titanium diboride [P6/mmm], one extra Ta atom, kick-out configuration on an Ti site / DFT (r2SCAN) / q$_{Bader}$(Ta) 1.55 e / Ta magnetic moment 0 Bohr magnetons / relaxation volume 22.0 Å3 / shortest Ta-B interatomic distance 2.39 Å / shortest Ta-Ti interatomic distance 3.06 Å
Ta-atom interstitial in amorphous SiCN:H film material with hydrogen concentration of 39 at.%, charge state 0, averaged over the lowest-energy site in each cell / DFT (r2SCAN) (remark: the glass is a bond-switching model) / QTAIM charge of Ta 2.00 e / total magnetisation 1 Bohr magnetons
MoN [Pnma], Ta migration by the interstitial mechanism, axes b < c < a / DFT (r2SCAN) / QTAIM (Bader) net atomic charge of Ta at the saddle point 1.55 e / Ta magnetic moment at the saddle point 0 Bohr magnetons / relaxation volume at the saddle point 24.5 Å3 / d$_{min}$(Ta-N) at the TS 1.95 Å / d$_{min}$(Ta-Mo) at the TS 2.50 Å
clean Si(100)-p(2×2) with buckled dimers, Ta atom (in C12H29N3Ta; bonded to 3 N, and to Si of the surface) of reacted Ta(NtBu)(NEt2)3 (split into C12H29N3Ta (on Si) and C4H10N (on Si)), areal coverage of 0.42 per square nanometer / r2SCAN on r2SCAN+rVV10 geometries (remark: other products may be lower; less sure, as electrons probably drifted into a level that the hole pulls down) / Bader atomic charge q(Ta) in the core-hole final state, hole charge counted 1.57 e / extra electrons in the adsorbate's Bader volumes with the core hole relative to the ground state (overestimate of charge transfer) 0.81
hafnium diboride [P6/mmm], Ta diffusing by the vacancy mechanism, substituting for Hf, as a complex with a vacant Hf site / DFT (r2SCAN) / QTAIM (Bader) net atomic charge of Ta at the saddle point 1.35 e / Ta magnetic moment at the saddle point 0 Bohr magnetons / relaxation volume at the saddle point 2.0 Å3 / d$_{min}$(Ta-B) at the TS 2.17 Å / d$_{min}$(Ta-Hf) at the TS 2.73 Å
rhodium aluminide [Pm-3m], Ta$_{Rh}$ defect / DFT (r2SCAN) / q$_{Bader}$(Ta) -0.87 e / Ta magnetic moment 1.08 Bohr magnetons / relaxation volume 7.5 Å3 / shortest Ta-Al interatomic distance 2.65 Å / shortest Ta-Rh interatomic distance 3.00 Å
Ta(110) (clean surface), surface Ta atom (bonded to H and 10 Ta; level with the adsorbate-free surface's top heavy atom) beside reacted SiH2I2 (split into SiH (on Ta), H (on Ta) and 2 × I (on Ta)), areal coverage of 0.81 per square nanometer / r2SCAN on r2SCAN+rVV10 geometries (remark: other products may be lower) / ground-state Bader charge of Ta 0.09 e / Bader atomic charge q(Ta) in the core-hole final state, hole charge counted -0.61 e
rhenium [P6$_3$/mmc], Ta substituting for Re at the I2 intrinsic stacking fault on (0001) / DFT (r2SCAN) / Bader charge of Ta at the site nearest the fault plane 1.23 e / nearest-neighbour distance of Ta at the site closest to the fault plane 2.789 Å / Bader charge on Ta in the bulk-like region far from the fault 1.24 e / distance between Ta and its closest neighboring atom, far from the fault 2.794 Å / relaxation volume far from the fault 3.6 Å3